According to HSE06 hybrid DFT, WC-type NNb (pressurized to 2.5 GPa) has a calculated bandgap of 0.00 eV. Experimentally, NNb (δ, cubic, Fm-3m) at ambient pressure has a band gap of 0 eV (a metal, no gap). At the r2SCAN meta-GGA level, AsBa2PZr2 [Imma, No. 74] shows an enthalpy of formation of -1.03 eV atom⁻¹. According to sX-LDA, ZrSn3Te8 [R-3m] has a calculated bandgap of 0.00 eV. According to HSE06 hybrid DFT, Mg2TiO4 [C2/m] (on the lattice of Mg2HfO4) has a calculated bandgap of 4.21 eV. According to DFT (PBEsol), ScLiS2 [P3m1] has a static relative permittivity of 14.3. According to PET-OMat-S (machine-learned potential), NaH3N3C3O3Cl [R3m, No. 160] (-2.25% biaxial strain parallel to (0001)) has an energy relative to the unstrained structure of 2.479 meV per atom and an average in-plane stress (tensile positive) of -1.240 GPa. At the vdW-DF-cx level, NiRh2 [Immm, No. 71] shows a cell volume per atom of 12.7 Å^3/atom. According to HISS, In2Ga2Sb3As [P4mm] has a calculated bandgap of 0.00 eV. At the DFT (PBEsol) level, Li3TaTe4 [P-43m, No. 215] shows a calculated bandgap of 1.72 eV. At the HSE06 hybrid DFT level, Co2MgMn [P4/mmm, No. 123] (-0.75% biaxial strain parallel to (001)) (remark: doubtful: it relaxed to a cell whose proportions differ from the given one's by over 8%; without LO-TO splitting) shows a maximum zone-center phonon frequency (no LO-TO splitting) of 249 1/cm. At the HSE06 hybrid DFT level, Nb5Fe [P4/mmm] (+1.6% biaxial strain in the (001) plane) shows a net magnetic moment μ of 0.08 μB/atom. According to HSE06+D3(BJ), MgNSY [R-3m, No. 166] has a calculated bandgap of 2.66 eV. According to HSE06 hybrid DFT, Ga4S4SeTe [Imm2, No. 44] (at the lattice parameters of Al4S4TeSe) has a calculated bandgap of 3.04 eV. According to r2SCAN meta-GGA, AlLiS2 [I-42d, No. 122] has a CBM effective mass of 0.43 m_e. According to DFT-LDA, PtS3TeZr [P3m1, No. 156] (ε_biax = +1% in the (0001) plane, all other strains zero) has an electronic DOS in a window of about ±0.2 eV centered on the Fermi energy of 0.229 states/eV per atom, an energy relative to the unstrained structure of 1.799 meV per atom and an average in-plane stress (tensile positive) of 1.596 GPa. According to DFT (PBEsol), NaS2Sn [R-3m, No. 166] has a cell volume per atom of 21.7 Å^3/atom.